DFT results

- perovskite SrTiO3 with 1 Mg for Ti and 2 Nb for Ti in 8 formula units, lowest arrangement found, stress-free, space group P1, pseudocubic axes a ≤ b ≤ c, single domain at 0 K and fixed strain: r2SCAN+rVV10 with PBEsol's Born charges and ε∞ (remark: this method missed its lab check; a very soft mode makes the permittivity uncertain along one axis; functionals disagree over twofold along one direction; the cell is polar, so this may be a frozen ferroelectric's response; its symmetry isn't settled; omits the quantum motion that keeps real SrTiO3 non-polar) Tr(ε_static)/3 800, total (electronic + ionic) dielectric constant along a 1820, static dielectric constant along b 493, static relative permittivity along the c axis 84.1